Calculated properties

Within HSE06 hybrid DFT, cubic Ac₂Ni₃O₉ in I23 is found to have a theoretical smallest direct gap of 2.33 eV.

Within HSE06 hybrid DFT, hexagonal Ba₅Sb₃ in P6₃/mcm is found to have a theoretical smallest direct gap of 0.55 eV.

KZnGaP2 in I-4m2 was studied in HSE06 hybrid DFT, where its theoretical smallest direct gap equals 0.84 eV and its theoretical band gap including spin-orbit coupling equals 0.82 eV.

Within r2SCAN+rVV10, triclinic WP₂Se₇ in P1 is found to have a theoretical smallest direct gap of 1.25 eV.

tetragonal Li₂MnS₂ in I4/mmm was studied in HSE06 hybrid DFT, where its theoretical smallest direct gap equals 2.98 eV.

monoclinic Bi₂GeS₅ in P2₁/c was studied in r2SCAN+rVV10, where its theoretical smallest direct gap equals 2.04 eV.

MnGeSiO6 in Pmn21 was studied in r2SCAN+U, where its theoretical smallest direct gap equals 1.79 eV.

Within r2SCAN0, orthorhombic SiBPO₆ in Fdd2 is found to have a theoretical smallest direct gap of 9.45 eV, a density ρ of 2.62 g/cm^3 and an energy relative to competing phases of 51 meV/atom.

orthorhombic Cs₆CdGe₈ in Fmm2 was studied in HSE06 hybrid DFT, where its theoretical smallest direct gap equals 1.67 eV and its density ρ equals 4.28 g/cm^3.

orthorhombic (ClOF₃)(ClF₃) in P2₁2₁2₁ was studied in r2SCAN+rVV10, where its theoretical smallest direct gap equals 3.44 eV.

Within HSE06 hybrid DFT, monoclinic BeNiO₂ in P2/m is found to have a theoretical smallest direct gap of 3.72 eV, a density ρ of 4.92 g/cm^3 and an energy relative to competing phases of 230 meV/atom.

triclinic ScTi₃N₅ in P1̄ was studied in r2SCAN meta-GGA, where its theoretical smallest direct gap equals 1.39 eV.